Simulation summary

gaseous TeMe(NHMe)⁺, doublet, cation of: methyl(methylamido)tellurium by ωB97X-D3(BJ) → Te(center)–C(ligand) distance 2.103 Å, Te–N separation 1.933 Å, ∠C–Te–N 96 °
gaseous Te(vinyl)Cl⁺, doublet, cation of: chloro(vinyl)tellurium by ωB97X-D3(BJ) → Te(center)–C(ligand) distance 2.038 Å, Te–Cl separation 2.247 Å, ∠C–Te–Cl 100 °
gaseous Te(iPr)Cl, name: chloro(isopropyl)tellurium by ωB97X-D3(BJ) → Te(center)–C(ligand) distance 2.136 Å, Te–Cl separation 2.331 Å, ∠C–Te–Cl 96 °
gaseous TeMe(hmds), hmds: bis(trimethylsilyl)amido by PBE0-D3(BJ) → r(Te-C) between the central atom and the ligand 2.131 Å, r(Te-N) between the central atom and the ligand 2.042 Å, IAO charge on the central Te 0.48 e, q_Bader(Te), central atom 0.67 e